DFT results

## sulvanite-type TaCu₃Se₄ (P-43m)
r²SCAN results
reaction energy ΔE_rxn for decomposition releasing Se(s): 1.01 eV per Se atom
first-stage gravimetric selenium release capacity: 23.0 %

## Ca2P2Se6 (P21/c), species: Se
r²SCAN results
reaction energy ΔE_rxn for decomposition releasing Se(s): 0.32 eV per Se atom
first-stage gravimetric selenium release capacity: 51.3 %

## Mg₃CaSe₄ (P3m1)
r²SCAN results
remark: the crystal is unstable
reaction energy ΔE_rxn for decomposition releasing Se(s): 2.75 eV per Se atom

## ScRbSe₂ (R-3m)
r²SCAN+rVV10 results
reaction energy ΔE_rxn for decomposition releasing Se(s): 3.57 eV per Se atom
first-stage gravimetric selenium release capacity: 13.7 %